Task: estimate the HSE06 result for LuRh2PtB (P4/mmm, tetragonal).
Answer: calculated band-gap energy 0.00 eV

Q: What does r2SCAN give for Lu2PdAg (P4/mmm, tetragonal)?
A: The bulk elastic modulus is 93 GPa.